HSE06 + Boltzmann transport with a constant mean free path run on LaNi4Si (Cmmm), r²SCAN geometry, c < a < b setting (remark: the same calculation in r2SCAN missed its lab check) finished: ordinary Hall effect (OHE) coefficient in a weak a-axis magnetic field at 295 K (negative for electrons) = -0.729 ×10⁻¹⁰ m³/C, ordinary R_H (B ∥ b, B → 0, 295 K) = 0.503 ×10⁻¹⁰ m³/C, low-field ordinary Hall coefficient R_H at 295 K for B ∥ c = -4.25 ×10⁻¹⁰ m³/C, directionally averaged low-field Hall coefficient R_0 at T = 295 K = -1.49 ×10⁻¹⁰ m³/C